Calculated properties

BaV2P2 (I4/mmm), As substituting for P, 1 in 10 | HSE06 hybrid DFT (remark: doubtful: it includes the strain energy of another functional's geometry) | substitution energy 0.4 eV
S1 Se5 Zn6 (No. 25), Fe replacing Zn (site 3 of 4), 1 in 24 | MACE-MPA-0 (machine-learned potential) | substitution energy 1.6 eV
rock-salt gallium(III) nitride, Cl replacing N, 1 in 27 | DFT-LDA (remark: doubtful: it includes the strain energy of another functional's geometry) | substitution energy 2.3 eV
Ga1 In5 P4 Sb2 (No. 6), Pb replacing In (site 1 of 5), 1 in 10 | PET-OMat-S (machine-learned potential) | substitution energy 1.1 eV